Calculations on Ir1 Pd3 Te8 [C2/m] with r²SCAN+rVV10 yield a worst-axis ρ0λ of 36.3 ×10⁻¹⁶ Ω m².
With r²SCAN, we obtain for ScRuIrGa [Pmmm] an E_f of -0.72 eV atom⁻¹.
With r²SCAN+rVV10, we obtain for C28H22N2O18Sm2 [P-1] a shear modulus of 14.7 GPa, a Young's modulus E of 38.1 GPa, a Poisson's coefficient ν of 0.30, a ρ of 2.34 g/cc, a B of 27.1 GPa and a universal anisotropy index (5G_V/GR + KV/KR − 6) of 5.4.
Calculations on Cu1 F6 Mo1 [I4/mmm] with r²SCAN+U yield an avg. Bader charge (Cu) of 1.53 e, an avg. Bader charge (Mo) of 2.67 e and an avg. Bader charge (F) of -0.70 e.
With r²SCAN shifted to the HSE06 gap, we obtain for dolomite-type BaTi(BO3)2 a threshold energy for direct absorption of 1 per micrometer of 4.61 eV, a computed absorption onset energy minus bandgap of 0.36 eV, a threshold energy for direct absorption of 10 per micrometer of 4.87 eV, a direct optical absorption coefficient α at λ = 589 nm of 0.00 per μm and a theoretical maximum power conversion efficiency of a 0.5 μm thick solar cell from direct absorption of 0.0 %.
Calculations on Ga8 Pd1 Zr2 [P4/mmm] with r²SCAN yield a real part ε1 of the complex permittivity for 633 nm light of -2.6 and an imaginary relative permittivity (2nk) at 633 nm of 21.
With r²SCAN+U, we obtain for Sr3FeSbO7 [I4mm] an average Bader volume of Sr of 16.7 Å³, an average Bader volume of Fe of 7.6 Å³, an average Bader volume of Sb of 8.5 Å³ and an average Bader volume of O of 14.1 Å³.
Calculations on K2 Se6 U2 Zr1 [C2/m] with r²SCAN+rVV10 yield an avg. Bader charge (K) of 0.81 e, an avg. Bader charge (U) of 1.85 e, an avg. Bader charge (Zr) of 1.96 e and an avg. Bader charge (Se) of -1.22 e.
Calculations on LiAlB14 [Imma] with r²SCAN yield an electron effective mass along [100] of 0.28 m_0, an electron effective mass along the b axis of 0.43 m_0 and a me* along c of 0.93 m_0.
Calculations on Cs2AgGdCl6 [Fm-3m] with r²SCAN+rVV10 yield a Cs 5p orbital occupancy per atom of 6.0, a cesium 5p band centre (filled states only, valence band top at zero) of -7.11 eV, an Ag 4d orbital occupancy per atom of 9.9, a silver 4d band centre (filled states only, valence band top at zero) of -1.55 eV, a Gd 5d orbital occupancy per atom of 1.7 and a Gd 4f orbital occupancy per atom of 7.1.
Calculations on Ca1 Ga5 Ir2 [Immm] with r²SCAN yield a spectral extent of optical hyperbolicity of 0.00 eV and an average interband contribution to Im(ε) in the 800–2500 nm range of 36.
Calculations on Ce6 Ge1 Mg23 [Fm-3m] with r²SCAN yield an E_f of -0.14 eV atom⁻¹.
With r²SCAN+rVV10, we obtain for Ag1 Br6 Hg1 K1 [P1] an electron effective mass m* of 1.70 m_0.
Calculations on La2 Ni1 Rh1 Si4 [Amm2] with r²SCAN yield a La 5d orbital occupancy per atom of 2.3, a centre of gravity of the occupied La 5d states with respect to the Fermi energy of -2.73 eV, a La 4f orbital occupancy per atom of 0.2, a centre of gravity of the occupied La 4f states with respect to the Fermi energy of -2.13 eV, a Ni 3d orbital occupancy per atom of 8.8 and a centre of gravity of the occupied Ni 3d states with respect to the Fermi energy of -2.40 eV.
With r²SCAN with spin–orbit coupling, we obtain for Bi1 Cs1 Na2 [Pmmn] a r²SCAN energy gap with spin-orbit interaction of 0.14 eV.
With r²SCAN+rVV10, we obtain for Cl1 H1 I1 K1 [Pm] an avg. Bader charge (K) of 0.85 e, an avg. Bader charge (H) of 0.35 e, an avg. Bader charge (I) of -0.72 e and an avg. Bader charge (Cl) of -0.48 e.
Calculations on F5 Li1 Np1 [C2/c] with r²SCAN yield a NN Li–F separation of 1.85 Å and a NN Np–F separation of 2.13 Å.
With r²SCAN, we obtain for Hf6CN [P-31c] a shear modulus of 75.5 GPa, a Young's modulus E of 195 GPa, a Poisson's coefficient ν of 0.29, a ρ of 12.8 g/cc, a B of 154 GPa and a universal anisotropy index (5G_V/GR + KV/KR − 6) of 0.31.
Calculations on H6 Li1 N3 Sn1 [P21/c] with r²SCAN+rVV10 yield an effective hole mass along a direction tilted 2° from the normal to the b–c plane of 2.0 m_0, a hole effective mass at 2 degrees from the crystallographic c direction of 2.8 m_0 and a hole effective mass along b of 8.2 m_0.
Calculations on LaRh6Sn4 [P-6m2] with r²SCAN yield an interband ε2 at 3 eV of 12 and an interband ε2 at 5 eV of 7.3.
Calculations on H12 Rh2 Yb3 [P-3m1] with r²SCAN yield a computed lowest direct bandgap of 0.07 eV and a bandgap calculated with spin–orbit coupling (SOC) of 0.00 eV.
With r²SCAN+U, we obtain for F7 Hf1 Pu1 [P21] a net magnetization of 0.39 T.
Calculations on Au4 Pd4 Pt1 [I4/mmm] with r²SCAN yield an optical absorption per unit volume of a small spherical particle in water between 400 and 700 nm of 20 μm²/μm³ and an optical absorption per unit volume of a small spherical particle in water between 700 and 1350 nm of 4.0 μm²/μm³.
With r²SCAN, we obtain for In1 Mg2 N1 [Cmcm] an intraband plasma frequency of 3.95 eV, a √⟨v_F²⟩ of 9.82 ×10⁵ m/s, a ρλ of 33.3 ×10⁻¹⁶ Ω m², a minimum unscreened plasma frequency of 0.45 eV, a highest plasma frequency ωp in any direction of 5.09 eV and a ρ0λ along the best axis of 20.7 ×10⁻¹⁶ Ω m².
With r²SCAN, we obtain for HfVSi [P4/nmm] an average interband contribution to Im(ε) in the 800–2500 nm range of 33.
Calculations on Ca2MnAs2 [Cmc21] with r²SCAN shifted to the HSE06 gap yield a n∞ of 2.90, an ε∞ of 8.42, a refractive index n (λ = 589 nm) of 3.59, a zero-frequency electronic birefringence Δn(0) of 0.048, a Δn at 589 nm of 0.140 and a threshold energy for direct absorption of 1 per micrometer of 2.13 eV.
Calculations on Ge1 Li2 Te4 U1 [P2/m] with r²SCAN+rVV10 yield a computed lowest direct bandgap of 0.42 eV and a bandgap calculated with spin–orbit coupling (SOC) of 0.32 eV.
With r²SCAN+rVV10 shifted to the HSE06 gap, we obtain for Na2ScPuSe4 [P2/m] a n∞ of 2.51, an ε∞ of 6.30, a refractive index n (λ = 589 nm) of 2.88, a zero-frequency electronic birefringence Δn(0) of 0.302, a Δn at 589 nm of 0.715 and a threshold energy for direct absorption of 1 per micrometer of 1.84 eV.
With r²SCAN+rVV10, we obtain for RbCdP [P63/mmc] a main component Vzz of the EFG tensor at P of -3.93 ×10²¹ V/m² and a P quadrupolar asymmetry parameter ηQ of 0.00.
With r²SCAN, we obtain for H2 Na3 O6 Pu1 [Fdd2] an electron effective mass m* of 45.00 m_0.
With r²SCAN, we obtain for Ir2 Ta5 V1 [P-4m2] an elastic stiffness constant C11 of 513 GPa, an elastic stiffness constant C12 of 124 GPa, an elastic stiffness constant C13 of 132 GPa, an elastic stiffness constant C33 of 510 GPa, an elastic stiffness constant C44 of 105 GPa and an elastic stiffness constant C66 of 103 GPa.
Calculations on C20H18S2 [Cmc21] with r²SCAN+rVV10 yield an E_f of 0.00 eV atom⁻¹.